* SiCO4 in C2221, B substituting for C, 1 in 4: PBEsol substitution energy -1.84 eV
* cubic lanthanum(III) oxide, point defect Y_La (site 2 of 2), 1 out of 16: r2SCAN substitution energy -0.26 eV
* ordered Sc0.6In0.4N in Immm, point defect Sn_Sc (site 1 of 2), 1 out of 9: SevenNet-0 (machine-learned potential) substitution energy 5.42 eV
* Mg3Zn5O8 in Cm, Al substituting for Zn (site 4 of 4), 1 in 10: r2SCAN substitution energy -2.39 eV